{"compound": "gas-phase reaction Sn(NMe2)4 + H2O → Sn(NMe2)3(OH) + HNMe2", "method": "transition-state theory on ωB97M-V//PBE0-D3(BJ)", "remark": "not checked against measurements; the reactants first form a complex; the barrier from the reactants' complex may be much higher", "log10 of the reaction frequency per molecule (s⁻¹) in 100 Pa of co-reactant at 200 °C": 2.7, "log10 of the reaction frequency per molecule (s⁻¹) in 100 Pa of co-reactant at 300 °C": 2.7, "log10 of the reaction frequency per molecule (s⁻¹) in 100 Pa of co-reactant at 400 °C": 2.8}
{"compound": "fluorine substituting for oxygen in amorphous indium zinc oxide with In:Zn = 1:1", "system": "site: O, original coordination: 4 In (2.10, 2.14, 2.17, 2.18 Å)", "method": "HSE06 (relaxed in HSE06)", "remark": "a learned potential made the glass; not checked against measurements; one site in one model", "(+/−) defect level below the bottom of the conduction band [eV]": -1.19}
{"compound": "gaseous In(vinyl)2", "system": "name: divinylindium", "method": "r²SCAN-D4//ωB97X-D3(BJ)", "remark": "not checked against measurements", "vertical ionization potential [eV]": 7.02, "adiabatic IE [eV]": 6.00, "EA_vert [eV]": 0.93, "adiabatic electron affinity E_ea [eV]": 1.48, "negative-ion vertical detachment energy [eV]": 1.76}
{"compound": "anatase titanium(IV) oxide", "system": "oxygen vacancy, charge +2, atom: O with 3 Ti at 1.83 to 2.05 Å, 2.4 Å from the defect", "method": "HSE06 ΔSCF on r²SCAN geometries", "remark": "such values missed their lab check", "O 1s BE shift vs. pristine crystal [eV]": 0.78}
{"compound": "amorphous SiO2 containing one OH for every six silicon atoms (simulated as Si36O75H6)", "system": "one HF molecule, most stable location in one simulation box, center-to-nearest-atom distance in undisturbed glass: 2.51 Å, shortest contact: H···O 1.81 Å", "method": "r²SCAN+rVV10", "remark": "not checked against measurements; the glass is a bond-switching model", "solution energy E_sol (gas-phase reference, negative = bound) [eV]": -0.56, "zero-point correction to the dissolution energy [eV]": 0.07}
{"compound": "reaction MoOCl4(g) + 3 CH3OH(g) → Mo(s) + 3 HCHO(g) + 4 HCl(g) + H2O(g)", "method": "ωB97M-V with measured sublimation enthalpies", "remark": "this method missed its lab check", "298 K reaction enthalpy [eV]": 1.74}
{"compound": "Cu2O(100) with 5.6 bridging OH/nm² (model of native copper oxide)", "system": "reaction O-[C4H12NSi]* + Hf(NMe2)4 → O-Hf(NMe2)3* + [C4H12NSi]NMe2 (Hf(NMe2)4 = tetrakis(dimethylamido)hafnium) at a full inhibitor layer of bis(dimethylamino)dimethylsilane (bound by SiMe2(NMe2)2 + H* → SiC4H12N* + C2H7N; 1.4 per nm²), less one molecule per cell,, 1.43 nm² surface unit cell, gas-phase pressure of 10 Pa", "method": "transition-state theory on optB88-vdW//r²SCAN+rVV10", "remark": "not checked against measurements; with estimated vibrations", "log10(r_net / s⁻¹) per site at 150 °C, competing reactions neglected": -10.7, "log10(r_net / s⁻¹) per site at 250 °C, competing reactions neglected": -9.6, "log10(r_net / s⁻¹) per site at 350 °C, competing reactions neglected": -8.9}
{"compound": "a-Si3N4 with 4.3 NH2/nm² and 4.3 NH/nm²", "system": "reaction [C2H3O2]* + Mo(NtBu)2(NMe2)2 → NMe2* + [C2H3O2]Mo(NtBu)2(NMe2) (Mo(NtBu)2(NMe2)2 = bis(tert-butylimido)bis(dimethylamido)molybdenum) at a full inhibitor layer of acetic acid (bound by AcOH + NH2* → C2H3O2* + NH3; 4.3 per nm²), 1.16 nm² surface unit cell, gas-phase pressure of 10 Pa", "method": "transition-state theory on r²SCAN+rVV10", "remark": "not checked against measurements; an unconfirmed saddle; crowded by its periodic images; its edge-sharing tetrahedra may be unusually reactive; one patch of a glass that a learned potential made; other bonds change too; the slab has a lower form; with estimated vibrations", "log10(r_net / s⁻¹) per site at 150 °C, competing reactions neglected": -22.1, "log10(r_net / s⁻¹) per site at 250 °C, competing reactions neglected": -18.9, "log10(r_net / s⁻¹) per site at 350 °C, competing reactions neglected": -16.7}